DFT results

crystal; case; theory; remark; net charge on the attacked In by Bader partitioning [e]; Bader effective charge of the departing O atom [e]; q_Bader(O of the molecule) [e]; q_Bader(transferred H) [e]
amorphous In2O3 network; reaction In-O + H2O → In-OH + H-O of one molecule with one In-O bond, at one 2.15 Å bond picked as typical, with the attacked In bonded to 5 O, and the leaving O to 4 In at angles of 96°, 102° and 110° to the bond, in the product; r²SCAN+rVV10; "a learned potential made the glass; other bonds change too; the molecule falls apart with no barrier; the attacked bond doesn't fully break"; 1.95; -1.29; -1.30; 0.62
amorphous InGaZnO4 network; reaction In-O + H2O → In-OH + H-O of one molecule with one In-O bond, at one 2.09 Å bond picked as typical, with the attacked In bonded to 5 O, and the leaving O to 1 Ga, 1 Zn and 1 In at angles of 102° and 137° to the bond, at the transition state; r²SCAN+rVV10; "a learned potential made the glass; other bonds change too; the attacked bond doesn't fully break"; 1.94; -1.33; -1.30; 0.63